Task: estimate the mBEEF result for iron(III) bromide [No. 148] (external pressure of 2 GPa).
Answer: net magnetic moment 0.00 μB per atom

Q: What does HSEsol give for double perovskite Ba2MnMoO6 [Fm-3m]?
A: The net magnetic moment is 0.50 μB per atom.

Q: What does MS0 give for PdNi2CoIn2 [No. 65]?
A: The net magnetic moment is 0.49 μB per atom.

Q: What does rVV10 give for Ni3In [Pm-3m] (+5.4% shear strain between [110] and [001])?
A: The net magnetic moment is 0.18 μB per atom.

Task: estimate the r2SCAN meta-GGA result for YMn2GeSi [No. 107].
Answer: net magnetic moment 0.95 μB per atom

Q: What does DFT (PBEsol) give for YCr2Si2 [No. 139] (+1% isotropic strain within the (001) plane)?
A: The net magnetic moment is 0.00 μB per atom.

Q: What does r2SCAN meta-GGA give for Zr2TaMn3 [No. 123] (uniaxially strained by -0.8% along [001])?
A: The net magnetic moment is 0.88 μB per atom.

Q: What does r2SCAN+rVV10 give for NaAc2FeO6 [No. 225] (remark: not the ground state)?
A: The net magnetic moment is 0.30 μB per atom.